Calculated properties

Q: What does DD-PBE0 on HSE06 geometries give for the vacancy–nitrogen complex (Vac(Ga)–N(As)) in zinc-blende GaAs (charge -2, spin 1/2, about C1 symmetry, nucleus: As with 3 Ga at 2.43 to 2.47 Å, 3.52 Å from the atom with the most spin)?
A: The arsenic-75 quadrupolar coupling constant CQ is 38.0 MHz and the Voronoi atomic spin population ρ is 0.204 electrons.